an extra F atom in amorphous Ti42C17N41, mean over cells, at the highest saddle of the easiest endless path by r2SCAN (remark: a learned potential made the glass) => nearest-neighbour distance of F 2.00 Å, F coordination number 3